## orthorhombic (Pca2_1) HfO2(001) ferroelectric capacitor with Mo(110) electrodes at zero bias, 8 cation planes thick, bcc Mo strained to fit the film, abrupt single-domain model, polarization counted from cubic fluorite, with 1/2 O removed and 1/2 N added for each outermost cation at its top interface, polarized toward the top interface
RPBE on r²SCAN+rVV10 geometries results
remark: not checked against measurements
electric field across the film thickness (negative when opposing the polarisation): -1.5 MV/cm

## stibnite Sb2S3, cobalt in an interstitial position
HSE06 hybrid DFT results
remark: a lower state may be missing; less sure for a partly filled d or f shell; this method missed its lab check
E(2+/0) - E_VBM: 1.15 eV
E_CBM - E(2+/0): 0.69 eV